Calculated properties

| Crystal | System | Method | Remark | Arrhenius activation energy of desorption of the gaseous product (250 °C) [eV] | Log10 of the rate constant of desorption of the gaseous product in s⁻¹ (250 °C) |
|---|---|---|---|---|---|
| non-crystalline SiO2 with 4.1 surface OH groups per square nanometer | reaction O-H* + AlMe2(OiPr) → O-AlMe2* + iPrOH (AlMe2(OiPr) = isopropoxodimethylaluminium) at a full inhibitor layer of bis(dimethylamino)dimethylsilane (bound by SiMe2(NMe2)2 + H* → SiC4H12N* + C2H7N; 2.1 per nm²), 1.45 nm² cell, gas at 10 Pa | transition-state theory on rev-vdW-DF2//r2SCAN+rVV10 | not checked against measurements; one patch of a glass that a learned potential made; the slab has a lower form; with estimated vibrations | 0.72 | 10.0 |
| amorphous Al2O3 with 7.2 OH per nm² | reaction [C4H10O3P]* + Mo(cht)(CO)3 → [C4H10O3P]Mo(cht)(CO)2* + CO (Mo(cht)(CO)3 = tricarbonyl(cycloheptatriene)molybdenum) at a full inhibitor layer of butylphosphonic acid (bound by BuPO3H2 + OH* → PC4H10O3* + H2O; 5.4 per nm²), less one molecule per cell,, 1.11 nm² cell, gas at 10 Pa | transition-state theory on optB88-vdW//r2SCAN+rVV10 | not checked against measurements; one patch of a glass that a learned potential made; the reference layer relaxed to a lower form; the separated products may be too high; the slab has a lower form; with estimated vibrations | 0.48 | 11.3 |
| non-crystalline Si3N4 with 4.3 NH2 and 4.3 NH groups per square nanometre and MoOF3 grafted onto N by reaction of MoOF4 with a surface N-H group (HF released) | reaction MoOF3* + H2 → MoHOF2* + HF, 1.16 nm² cell, gas at 10 Pa | transition-state theory on rev-vdW-DF2//r2SCAN+rVV10 | not checked against measurements; its edge-sharing tetrahedra may be unusually reactive; one patch of a glass that a learned potential made; the slab has a lower form; with estimated vibrations | 0.44 | 11.9 |